Computed values

When the gas-phase dissociation Te(NH2)(NEtMe) → Te(NEtMe) + NH2 is calculated with ωB97M-V//ωB97X-D3(BJ) (remark: not checked against measurements), the BDE at 0 K is 2.21 eV.

When the gas-phase dissociation Ge(vinyl) → Ge + C2H3 is calculated with PBE0-D3(BJ)//ωB97X-D3(BJ) (remark: not checked against measurements; an atom's spin-orbit lowering may be too small), the BDE at 0 K is 3.01 eV.

When the gas-phase dissociation HfBr(NMe2)2 → Hf(NMe2)2 + Br is calculated with ωB97M-V//ωB97X-D3(BJ) (remark: not checked against measurements), the BDE at 0 K is 4.39 eV.

When cleavage of the CH3CFCH3–H bond in gas-phase CH3CHFCH3 (parent molecule: 2-fluoropropane) is calculated with r2SCAN-D4//ωB97X-D3(BJ) (remark: not checked against measurements), the BDE at 0 K is 3.86 eV.

We ran ωB97M-V//ωB97X-D3(BJ) on the gas-phase dissociation HfF2Cl → HfFCl + F (remark: not checked against measurements) and found that its BDE at 0 K is 6.68 eV.

We ran B2GP-PLYP-D3(BJ)//ωB97X-D3(BJ) on the gas-phase dissociation PH2(OMe) → PH2 + OCH3 (remark: not checked against measurements) and found that its BDE at 0 K is 3.33 eV.

We ran PBE0-D3(BJ)//ωB97X-D3(BJ) on the gas-phase dissociation Nb(NtBu)F3 → NbF3 + NtBu (remark: not checked against measurements; a ground state's spin is unsure) and found that its BDE at 0 K is 5.52 eV.

We ran PBE0-D3(BJ)//ωB97X-D3(BJ) on the gas-phase dissociation SeMe(iPr) → Se(iPr) + CH3 (remark: not checked against measurements) and found that its BDE at 0 K is 2.62 eV.

We ran ωB97M-V//ωB97X-D3(BJ) on the gas-phase dissociation WCp2H2 → WCpH2 + Cp (remark: not checked against measurements; a ground state's spin is unsure) and found that its BDE at 0 K is 5.37 eV.

We ran CCSD(T)//ωB97X-D3(BJ) on the reaction CHCl$_{2}$I(g) → CHCl$_{2}$(g) + I(g) (remark: not checked against measurements) and found that its BDE at 0 K is 1.85 eV.

We ran B2GP-PLYP-D3(BJ)//ωB97X-D3(BJ) on the gas-phase dissociation InMe3(OMe2) → InMe3 + Me2O (remark: not checked against measurements) and found that its BDE at 0 K is 0.56 eV.

When the gas-phase dissociation MoCp(NH2) → MoCp + NH2 is calculated with PBE0-D3(BJ)//ωB97X-D3(BJ) (remark: not checked against measurements), the BDE at 0 K is 4.17 eV.